Simulation summary

- Pt6LaB2 (P6/mmm): r2SCAN elongation of the equilibrium shape 1.1, flatness of the equilibrium shape 1, share of the equilibrium shape on its main form of face 40 %, mean surface energy of the equilibrium shape 1.647 J/m², formation energy of a 5 nm particle -0.542 eV per atom, sphericity of the equilibrium shape 0.95
- NiNbB3 (Cmcm): r2SCAN elongation of the equilibrium shape 1.07, flatness of the equilibrium shape 1.1, mean surface energy of the equilibrium shape 1.908 J/m², formation energy of a 5 nm particle -0.401 eV per atom, sphericity of the equilibrium shape 0.90
- AlMnZr (Amm2): r2SCAN elongation of the equilibrium shape 1.08, flatness of the equilibrium shape 1, mean surface energy of the equilibrium shape 1.86 J/m², formation energy of a 5 nm particle -0.167 eV per atom, sphericity of the equilibrium shape 0.97
- BiMn2O6 (P-31m): r²SCAN+rVV10 elongation of the equilibrium shape 1, flatness of the equilibrium shape 1.37, share of the equilibrium shape on its main form of face 44 %, mean surface energy of the equilibrium shape 1.03 J/m², formation energy of a 5 nm particle -1.715 eV per atom, sphericity of the equilibrium shape 0.93
- B20 RuGe: r2SCAN elongation of the equilibrium shape 1, flatness of the equilibrium shape 1, mean surface energy of the equilibrium shape 1.805 J/m², formation energy of a 5 nm particle -0.062 eV per atom
- Sc10C3Bi4 (I4/mmm): r2SCAN elongation of the equilibrium shape 1, flatness of the equilibrium shape 2.04, share of the equilibrium shape on its main form of face 51 %, mean surface energy of the equilibrium shape 0.757 J/m², formation energy of a 5 nm particle -0.646 eV per atom, sphericity of the equilibrium shape 0.79
- V3ZrC (Pnma): r2SCAN elongation of the equilibrium shape 1.12, flatness of the equilibrium shape 1.031, share of the equilibrium shape on its main form of face 35 %, mean surface energy of the equilibrium shape 2.45 J/m², formation energy of a 5 nm particle -0.062 eV per atom, sphericity of the equilibrium shape 0.94
- Si2Se (Cmcm): r²SCAN+rVV10 elongation of the equilibrium shape 1.2, flatness of the equilibrium shape 5.18, share of the equilibrium shape on its main form of face 76 %, mean surface energy of the equilibrium shape 0.343 J/m², formation energy of a 5 nm particle -0.097 eV per atom, sphericity of the equilibrium shape 0.57
- LiHfGe (P4/nmm): r2SCAN elongation of the equilibrium shape 1, flatness of the equilibrium shape 1.05, share of the equilibrium shape on its main form of face 44.9 %, mean surface energy of the equilibrium shape 1.14 J/m², formation energy of a 5 nm particle -0.419 eV per atom, sphericity of the equilibrium shape 0.90
- Cu3Sc2Si (P63/mmc): r2SCAN elongation of the equilibrium shape 1.01, flatness of the equilibrium shape 1, share of the equilibrium shape on its main form of face 29 %, mean surface energy of the equilibrium shape 1.65 J/m², formation energy of a 5 nm particle -0.276 eV per atom, sphericity of the equilibrium shape 0.97
- Mg3Sc4 (I4/mmm): r²SCAN+rVV10 elongation of the equilibrium shape 1, flatness of the equilibrium shape 1.371, share of the equilibrium shape on its main form of face 30 %, mean surface energy of the equilibrium shape 1.14 J/m², formation energy of a 5 nm particle 0.186 eV per atom, sphericity of the equilibrium shape 0.91
- BiGa8Sb7 (F-43m): r²SCAN+rVV10 elongation of the equilibrium shape 1, flatness of the equilibrium shape 1, mean surface energy of the equilibrium shape 0.684 J/m², formation energy of a 5 nm particle -0.022 eV per atom, sphericity of the equilibrium shape 0.95
- W2BeB (Amm2): r2SCAN elongation of the equilibrium shape 1.01, flatness of the equilibrium shape 1.02, share of the equilibrium shape on its main form of face 48 %, mean surface energy of the equilibrium shape 3.327 J/m², formation energy of a 5 nm particle -0.092 eV per atom, sphericity of the equilibrium shape 0.94
- In2MgTb3 (P-3m1): r²SCAN+rVV10 elongation of the equilibrium shape 1.01, flatness of the equilibrium shape 1, share of the equilibrium shape on its main form of face 36 %, mean surface energy of the equilibrium shape 1.24 J/m², sphericity of the equilibrium shape 0.96
- In2Nb5 (C2/m): r²SCAN+rVV10 elongation of the equilibrium shape 1.01, flatness of the equilibrium shape 1.03, share of the equilibrium shape on its main form of face 28.8 %, mean surface energy of the equilibrium shape 2.17 J/m², formation energy of a 5 nm particle 0.282 eV per atom, sphericity of the equilibrium shape 0.94
- PbEr2C (P63/mmc): r2SCAN elongation of the equilibrium shape 1.45, flatness of the equilibrium shape 1, share of the equilibrium shape on its main form of face 42 %, mean surface energy of the equilibrium shape 1.19 J/m², formation energy of a 5 nm particle -0.493 eV per atom, sphericity of the equilibrium shape 0.92
- CdAsP (I212121): r²SCAN+rVV10 elongation of the equilibrium shape 1.06, flatness of the equilibrium shape 1.05, share of the equilibrium shape on its main form of face 51 %, mean surface energy of the equilibrium shape 0.73 J/m², formation energy of a 5 nm particle 0.008 eV per atom, sphericity of the equilibrium shape 0.93
- orthorhombic NbSrO3: r2SCAN elongation of the equilibrium shape 1, flatness of the equilibrium shape 1.043, share of the equilibrium shape on its main form of face 16 %, mean surface energy of the equilibrium shape 1.42 J/m², formation energy of a 5 nm particle -2.951 eV per atom, sphericity of the equilibrium shape 0.96
- Ag3BaSb2 (C2/m): r²SCAN+rVV10 elongation of the equilibrium shape 1.08, flatness of the equilibrium shape 1.14, share of the equilibrium shape on its main form of face 18 %, mean surface energy of the equilibrium shape 0.69 J/m², formation energy of a 5 nm particle -0.318 eV per atom, sphericity of the equilibrium shape 0.94
- Hg3Rb2Se4 (Ibam): r²SCAN+rVV10 (remark: with most of the surface rearranged) elongation of the equilibrium shape 1.28, flatness of the equilibrium shape 1.1, share of the equilibrium shape on its main form of face 48 %, mean surface energy of the equilibrium shape 0.33 J/m², formation energy of a 5 nm particle -0.634 eV per atom, sphericity of the equilibrium shape 0.93
- TaNb (Cmmm): r2SCAN elongation of the equilibrium shape 1.01, flatness of the equilibrium shape 1, mean surface energy of the equilibrium shape 2.47 J/m², formation energy of a 5 nm particle 0.350 eV per atom, sphericity of the equilibrium shape 0.96
- WIn6O12 (R-3): r2SCAN elongation of the equilibrium shape 1, flatness of the equilibrium shape 1.27, share of the equilibrium shape on its main form of face 48 %, mean surface energy of the equilibrium shape 0.972 J/m², formation energy of a 5 nm particle -1.840 eV per atom, sphericity of the equilibrium shape 0.88
- calcium metavanadate (C2/m): r2SCAN elongation of the equilibrium shape 1.09, flatness of the equilibrium shape 1.194, share of the equilibrium shape on its main form of face 24 %, mean surface energy of the equilibrium shape 0.65 J/m², formation energy of a 5 nm particle -2.744 eV per atom, sphericity of the equilibrium shape 0.92
- ZrHfC (C2/m): r2SCAN elongation of the equilibrium shape 1, flatness of the equilibrium shape 1.299, mean surface energy of the equilibrium shape 1.93 J/m², formation energy of a 5 nm particle -0.445 eV per atom, sphericity of the equilibrium shape 0.87